First-principles data

crystal, symmetry, system, experiment, theory, WF [eV]
hcp Rh, P63/mmc, "(0001) surface, 4.4 Å film", "Rh (Fm-3m): work function = 4.65 eV (mean of literature values, surface cleanliness less certain)", revPBE, 4.83
tetragonal Zr2CN(110) slab, "P4/mmm, tetragonal", 11.5 Å film, -, LDA, 3.22